DFT results

* ZnSe (zinc monoselenide), Zn-site Sc (Sc_{Zn}), charge +1, atom: Se with 3 Zn at 2.50 Å and 1 Sc at 2.56 Å, 2.6 Å from the defect: HSE06 ΔSCF on r2SCAN geometries (remark: such values missed their lab check, which had only other elements) binding-energy shift of the Se 3d photoemission peak from its position in the defect-free material 0.48 eV